Calculated properties

Crystal & Case & Theory & Remark & Site-projected s spin magnetisation (PAW sphere) [electrons] & p-projected spin density integrated over the atomic PAW sphere [electrons] & d-projected spin population within the atomic PAW sphere [electrons] \\
\hline
a-InGaZnO (In:Ga:Zn = 5:1:6) & Zn atom (neighbours O at 1.90, 1.96, 2.00 and 2.22 Å; nearest metal Zn at 3.02 Å; 2.61 Å from the defect) at interstitial H (charge 0; as H on metal; nearest metals Ga at 1.8 Å, Zn at 2.6 Å, Zn at 2.7 Å, Ga at 2.7 Å and In at 3.1 Å) & r²SCAN & a learned potential made the glass; this form is never the stable one in HSE06 & -0.003 & -0.003 & 0.001 \\